DFT results

At the r2SCAN+rVV10 level, single-layer GeSe with the SnS-type structure (at -4% biaxial strain, uniform polarization reversal at fixed lattice, at the transition state) (remark: not checked against measurements) shows a shortest germanium–selenium distance for 5-coordinate germanium of 2.49 Å and a max. Ge-Se distance (Ge CN = 5) of 3.16 Å. According to r²SCAN, Ge (Fd-3m) with Tl on 1.56% of the Ge sites (6.8×10²⁰ cm⁻³) (periodic array of neutral dopants, at the undoped r2SCAN lattice, conduction band edge taken at L) (remark: the same calculation in HSE06 missed its lab check) has a SOC-induced change in optical effective mass (undoped host, rigid bands, same hole concentration) of 14 %. At the HISS + transition-state theory with a kT/h prefactor level, a •Si≡O_3 centre near the Si(001)/SiO<sub>2</sub> interface (model 2) (2.6 Å into the amorphous SiO2 from interface 1, total charge 0, reaction: Si• + H2 → Si-H + H) (remark: one path at one site in one model; the reactants have a lower arrangement; the same calculation in HSE06 missed its lab check) shows a log10 of the zero-point-energy-corrected forward reaction frequency in Hz (s⁻¹) at 125 °C of 8.6 and a log10 of the zero-point-energy-corrected forward reaction frequency in Hz (s⁻¹) at 400 °C of 10.6. According to RPBE on rescaled rev-vdW-DF2 geometries, Si in place of one Ru atom 4.2 Å below the Ru/Si-terminated CsCl-type RuSi(110) surface (remark: the same calculation in rev-vdW-DF2 missed its lab check on pure metals) has a Si-for-Ru substitution energy vs. solid silicon and ruthenium of 3.34 eV. According to ωB97M-V//ωB97X-D3(BJ), gaseous Mn(CO)4 (name: tetracarbonylmanganese) (remark: a ground state's spin is unsure) has a Mn 3d AO contribution to the ionized MO (vertical ionization) of 76 %, a C 2p AO contribution to the ionized MO (vertical ionization) of 12 %, an O 2p AO contribution to the ionized MO (vertical ionization) of 11 % and a root-mean-square radius of the orbital emptied on vertical ionisation of 1.4 Å. At the r2SCAN-D4//ωB97X-D3(BJ) level, an intermediate of the gas-phase ligand exchange NbCl5 + Al(N(CH3)2)3 → Nb(N(CH3)2)Cl4 + Al(N(CH3)2)2Cl (singlet, both breaking and forming bonds present) (remark: not checked against measurements) shows a ΔH(298 K) relative to separated reactants of -132.1 kJ/mol. According to harmonic transition-state theory on optB88-vdW//rev-vdW-DF2, the reaction CH3CCH3* → CH3CCH2* + H* on W(110) (remark: the same calculation in rev-vdW-DF2 missed its lab check on barriers) has a 200 °C forward rate constant, log10(k/s⁻¹) of 13.0, a 300 °C forward rate constant, log10(k/s⁻¹) of 13.0, a 400 °C forward rate constant, log10(k/s⁻¹) of 13.0 and a log10 k<sub>b</sub> (s⁻¹ per site, unit coverages) at 300 °C of 2.3. According to LAK + Boltzmann transport with a constant relaxation time, Zr3In (Pm-3m) (r2SCAN structure) (remark: the same calculation in r2SCAN missed its lab check on Hall coefficients for a constant mean free path) has an ordinary low-field Hall coefficient R<sub>H</sub> at 295 K (negative for electrons) of 3.12 ×10⁻¹⁰ m³/C. At the PBEsol (partly with r2SCAN force constants) + T-matrix and Boltzmann transport level, the point defect H<sub>P</sub> in zinc-blende aluminium phosphide (F-43m) (1×10²⁰ cm⁻³ defects in the +2 charge state, H displaced from the lattice site on relaxation, without phonon–carrier scattering) (remark: the same calculation in r2SCAN missed its lab check on dopants that give free carriers) shows a lattice thermal conductivity at 300 K with defect scattering from the mass difference only of 67.7 W/(m·K). At the one-shot HSE06 on r2SCAN+rVV10 orbitals and geometries level, an unsupported 3-cation-layer (111) slab cleaved from ferroelectric o-Hf<sub>0.5</sub>Zr<sub>0.5</sub>O<sub>2</sub> (Pca21) (c as the polar axis, Hf layers alternating with Zr layers, 45 Å² surface cell with 1 H⁺ bound to the negative side and 1 OH⁻ to the positive side) (remark: not checked against measurements; sensitive to the arrangement of H; the k-mesh can miss a band edge) shows an electron affinity of the P+ face measured from the bulk E<sub>C</sub> of 1.95 eV and an electron affinity of the P− face measured from the bulk E<sub>C</sub> of 1.53 eV. According to LAK on r2SCAN geometries, an O atom (bonded to 2 In, 1 Ga and 1 Zn; 3.91 Å from the defect) at interstitial H (charge -1; as H on metal; nearest metals Zn at 1.6 Å, Ga at 2.0 Å, Zn at 2.2 Å, Zn at 2.8 Å and Ga at 2.9 Å) in melt-quenched amorphous InGaZnO<sub>4</sub> (quench rate 3 K/ps) (remark: such values missed their lab check; a learned potential made the glass; usually not the lowest form at this charge) has a ¹⁷O quadrupolar coupling constant C_Q of 2.57 MHz. At the transition-state theory on HSE06-D3(BJ)//r2SCAN+rVV10 with a ωB97M-V cluster correction level, the etch step (*O)2SiF2 + CH2F2(g) → (*O)SiF3 + *OCH2F (CH2F2 breaking the Si-O back bond; once the site has reacted with 1 HF) on hydroxylated (101) face of α-cristobalite (SiO<sub>2</sub>) bearing 4.9 Q³ silanols per nm² (1.63 nm² slab model) (remark: r2SCAN+rVV10 missed its lab check on barriers) shows a log10 of the reaction rate per free site in s⁻¹ from the gas phase at 1 Torr and 25 °C of -35.0, a log10 of the reaction rate per free site in s⁻¹ from the gas phase at 1 Torr and 250 °C of -19.4, a log10 of the reaction rate per free site in s⁻¹ from the gas phase at 1 Torr and 600 °C of -10.9, a log10 of the forward rate constant (s⁻¹) at 25 °C, starting from the adsorbed reactant of -29.2, a log10 of the forward rate constant (s⁻¹) at 250 °C, starting from the adsorbed reactant of -11.8 and a log10 of the forward rate constant (s⁻¹) at 600 °C, starting from the adsorbed reactant of -2.5. At the transition-state theory on r2SCAN-D4//PBE0-D3(BJ) level, the gas-phase reaction Rh(thd)(cod) + H2 → RhH(cod) + Hthd (cod: 1,5-cyclooctadiene, thd: 2,2,6,6-tetramethyl-3,5-heptanedionato) (remark: not checked against measurements; the saddle lies below the separated products; oxidative addition wasn't searched) shows a common logarithm of the pseudo-unimolecular rate constant in s⁻¹ at 200 °C with the co-reactant at 100 Pa of -8.8, a common logarithm of the pseudo-unimolecular rate constant in s⁻¹ at 300 °C with the co-reactant at 100 Pa of -5.4 and a common logarithm of the pseudo-unimolecular rate constant in s⁻¹ at 400 °C with the co-reactant at 100 Pa of -4.0. According to RPBE on r2SCAN geometries, a single interstitial Al atom in a-Ni<sub>60</sub>Nb<sub>40</sub> (starting positions at the largest voids, after relaxation, mean over sites) (remark: the same calculation in r2SCAN missed its lab check; a learned potential made the glass; single hops understate the barrier to diffusion) has an E<sub>m</sub> of the easiest single hop of 1.48 eV. At the HSE06 ΔSCF on r2SCAN geometries level, the Vac<sub>O</sub>-Mg<sub>Al</sub> complex in corundum (aluminium oxide) (charge -1, atom: O with 3 Al at 1.81 to 1.92 Å and 1 Mg at 1.96 Å, 2.0 Å from the defect) (remark: such values missed their lab check) shows an O 1s BE shift vs. pristine crystal of -0.94 eV. According to r2SCAN ΔSCF, N on O's site next to a vacancy of O in hexagonal La2O3 (P-3m1) (charge +1, on the O site with 4 La at 2.37 to 2.45 Å and the O site with 6 La at 2.73 Å, atom: N with 6 La at 2.51 to 2.98 Å and 2 O at 3.16 Å, part of the defect) (remark: such values missed their lab check) has a N 1s core-level shift with respect to N_O in the -1 charge state of 0.18 eV, an initial-state contribution to the N 1s core-level shift relative to substitutional N on the O site in charge state -1 of 0.41 eV and a final-state contribution to the N 1s core-level shift relative to N on the O site in charge state -1 of -0.23 eV.